α-alumina, complex of C substituting for O and Cl substituting for O, charge 0, spin 1/2, about C1 symmetry, nucleus: Al with 5 O at 1.84 to 2.22 Å and 1 C at 1.97 Å, 1.97 Å from the atom with the most spin / DFT-HSE06 (remark: the isotropic part lacks core polarization) / smallest-magnitude principal component of A(²⁷Al) 24.9 MHz / intermediate-magnitude principal component of A(²⁷Al) 25.3 MHz / principal ²⁷Al hyperfine coupling of largest magnitude 38.5 MHz
wurtzite AlN (P63mc), Tc on Al's site, charge -2, spin 2, about Cs symmetry, nucleus: Al with 4 N at 1.81 to 1.90 Å, 3.24 Å from the atom with the most spin / DFT-HSE06 (remark: the isotropic part lacks core polarization) / smallest-magnitude principal component of A(²⁷Al) 3.85 MHz / intermediate-magnitude principal component of A(²⁷Al) 4.40 MHz / principal ²⁷Al hyperfine coupling of largest magnitude 5.72 MHz